First-principles data

At the ωB97M-V//r²SCAN+rVV10 level, the reaction Ga* + 3 F* + 3 C2H6(g) → Ga vacancy + Ga(C2H5)3(g) + 3 HF(g) at a top Ga atom (originally bonded to 6 F) on six-coordinated surface site of GaF3(01-12) (2.01 nm² cell) (remark: r2SCAN+rVV10 missed its lab check on which materials etch) shows an overall reaction energy per atom removed of 7.39 eV. According to RPBE//r²SCAN+rVV10, the etch reaction HfF4(s) + 4 NH3(g) → Hf(NH2)4(g) + 4 HF(g) of HfF4 (bulk) (C2/c) (remark: only r2SCAN+rVV10 has a lab check's verdict) has an overall reaction energy per atom removed of 5.51 eV.